Crystal  Symmetry  System  Functional  N(E) within ~0.2 eV of EF [states/eV per atom]
CaCu2Al  P63/mmc  (10-10) surface, 3.6 Å film  DFT-LDA  0.542